Computed values

[r²SCAN+rVV10] K2SeO3 (space group #147), (11-22) slab (remark: perhaps lowered by a distortion): specific surface energy = 0.42 J m-2
[r²SCAN+rVV10] NbSe2Cl2 (space group P-1), (214) surface: specific surface energy = 0.24 J m-2
[DFT (r2SCAN)] Ti2GaSi3 (space group #38), (1 0 4) slab: specific surface energy = 1.79 J m-2
[DFT (r2SCAN)] KCuHfS3 (space group #63), (1 3 0) slab: specific surface energy = 0.43 J m-2